{"compound": "orthorhombic La3Rh2Zn2Si4", "space_group": "#71", "method": "r2SCAN", "optical absorption per unit volume of a small spherical particle in water between 400 and 700 nm [μm²/μm³]": 15, "optical absorption per unit volume of a small spherical particle in water between 700 and 1350 nm [μm²/μm³]": 6.3}